Calculated properties

Au2Ni3AgIn2 in C222
functional: r²SCAN
longitudinal speed of sound in a polycrystal: 3.851 km/s
transverse speed of sound in a polycrystal: 1.498 km/s
elastic Debye temperature: 203.1 K

YAlF6 in Fm-3m
functional: PET-OMat-S (machine-learned potential)
longitudinal speed of sound in a polycrystal: 7.147 km/s
transverse speed of sound in a polycrystal: 3.856 km/s
elastic Debye temperature: 507.6 K

In2Ga2AlP5 in Imm2
functional: PET-OMat-S (machine-learned potential)
longitudinal speed of sound in a polycrystal: 5.539 km/s
transverse speed of sound in a polycrystal: 3.150 km/s
elastic Debye temperature: 367.0 K

Ga2Al3P3Sb2 in Imm2
functional: GGA-PBEsol
longitudinal speed of sound in a polycrystal: 5.550 km/s
transverse speed of sound in a polycrystal: 3.150 km/s
elastic Debye temperature: 364.5 K